Simulation summary

1. C substituting for Si at the coincidence interface of tetragonal MoSi$_2$(110) with Ta-terminated WC-type TaN(0001), solute coverage 1 atom per 0.71 nm², 4:9 coincidence cell, 0.1° rotation, TaN strained 2.8% and 2.5%: r2SCAN (remark: not checked against measurements; an idealized interface, with no sites tried inside the TaN; the host has moments that may be an artifact; the conductor would break within itself first) free-surface segregation energy from a substitutional site in bulk MoSi2 (negative if bound) (solute on the MoSi2 fracture surface) -1.58 eV
2. Co substituting for Mo at the coincidence interface of tetragonal MoSi$_2$(110) with Ti-terminated TiN(111), solute coverage 1 atom per 0.71 nm², 4:9 coincidence cell, 0.1° rotation, TiN strained 0.9% and 0.6%: r2SCAN (remark: not checked against measurements; an idealized interface, with no sites tried inside the TiN; the conductor would break within itself first) free-surface segregation energy from a substitutional site in bulk MoSi2 (negative if bound) (solute on the TiN fracture surface) 0.34 eV
3. Cu on the Mo site at the tetragonal MoSi$_2$(110)‖β-Si$_3$N$_4$(0001) coincidence interface, solute coverage 1 atom per 0.53 nm², 3:1 coincidence cell, 29.9° rotation, Si$_3$N$_4$ strained 3.1% and 2.8%: r2SCAN (remark: not checked against measurements; an idealized interface, with no sites tried inside the Si3N4; the fracture surfaces are metastable; includes a transfer of charge that parted faces wouldn't have) free-surface segregation energy from a substitutional site in bulk MoSi2 (negative if bound) (solute on the Si3N4 fracture surface) -1.43 eV
4. As substituting for Si at the coincidence interface of tetragonal MoSi$_2$(110) with bilayer graphene, area per solute 0.71 nm², commensurate at 4:13 surface cells, twist angle of 13.9°, in-plane strains of 2.1% and 1.8% in the graphene: r²SCAN+rVV10 (remark: not checked against measurements; an idealized interface, with no sites tried inside the graphene) free-surface segregation energy from a substitutional site in bulk MoSi2 (negative if bound) (solute on the MoSi2 fracture surface) -0.80 eV